Simulation summary

compound; space group; functional; result
PbTiO₃; R3m; PBE0; calculated Eg 4.0 eV
Sr2ZrMnO6; P4/mmm; DFT-PBEsol; formation energy from the elements -2.8 eV per atom